First-principles data

PET-OMAD-S (machine-learned potential) gives Ba2InVO6 [P4/mmm, no. 123] (remark: without LO-TO splitting) a highest Γ-point phonon frequency of 735 cm^-1.